Simulation summary

* Ti₁₂PtIn₃ in No. 123: HSE DOS near EF (about ±0.4 eV) 0.913 states/eV per atom
* Sr₃Pt₇Zn₂ in No. 12, neutral platinum-on-zinc antisite defect (PtZn), pure-element reservoirs, 48-atom supercell: PET-MAD-S 1.6 (machine-learned potential) energy of formation 0.67 eV
* Ca₂LaFe₃O₉ in No. 164: r²SCAN total magnetic moment per atom 0.78 Bohr magnetons per atom
* GdLa₂O₃, (10-10) film, with a thickness of about 9 Å, orientation given in the ordered crystal's own axes: HSE calculated bandgap 0.00 eV
* Y₇Pd₂Se₂ in No. 44: r²SCAN DOS near EF (about ±0.4 eV) 0.828 states/eV per atom
* Rb₂ZnGeSe₄ in No. 121, sulfur-for-selenium substitution (SSe), 1-in-16 replacement: HSE calculated largest gap near EF 2.825 eV, calculated energy of the lowest unoccupied state relative to the highest occupied state 2.825 eV
* ordered CdS₀.₇₅Se₀.₂₅ in No. 6, neutral sulfur vacancy (VS) (site 3 of 3), simulation box of 32 atoms: HSE calculated largest gap near EF 2.146 eV, calculated energy of the lowest unoccupied state relative to the highest occupied state 2.146 eV
* ordered NbWSe₀.₅Te₃.₅ in No. 156, bismuth-for-tellurium substitution (BiTe) (site 6 of 7), 1-in-21 replacement: rev-vdW-DF2 DOS near EF (about ±0.4 eV) 0.529 states/eV per atom
* KIrSe₂(112̄0) slab in No. 166, d_slab = 9.7 Å: TASK electron affinity (EA) 2.57 eV
* Ba₆ZrS₈ in No. 225, neutral barium vacancy (VBa), simulation box of 30 atoms: r²SCAN+D3(BJ)-ATM cell spin magnetic moment 2 Bohr magnetons, largest atomic spin magnetic moment 0.308 Bohr magnetons
* K₂H₂FeOF₅ in No. 15, cesium-for-potassium substitution (CsK), 1-in-8 replacement: HSE calculated largest gap near EF 4.872 eV, calculated energy of the lowest unoccupied state relative to the highest occupied state 4.872 eV, cell spin magnetic moment 20 Bohr magnetons, largest atomic spin magnetic moment 4.334 Bohr magnetons
* NbTi₂Sn₂S₁₀ in No. 12, sheet, number of layers: 2: rVV10 (remark: doubtful: the cells may differ in a second way, such as a distortion that only some of them made, so their differences needn't come from the stated change) work function 6.05 eV
* Zr₂PtSi₂Ge(100) slab in No. 31, d_slab = 6.0 Å: r²SCAN+SOC (remark: doubtful: it includes the strain energy of another functional's geometry) surface energy per unit area 1.59 J m-2
* ReCr₂O₆(101) slab in No. 136, d_slab = 8.0 Å: r²SCAN+rVV10 largest atomic spin magnetic moment 2.494 Bohr magnetons
* Pt₃Cu₂(110) slab in No. 83, d_slab = 17.2 Å: HISS calculated bandgap 0.00 eV
* ordered Ta₀.₅Nb₂.₅Ir in No. 115: SOGGA DOS near EF (about ±0.4 eV) 0.730 states/eV per atom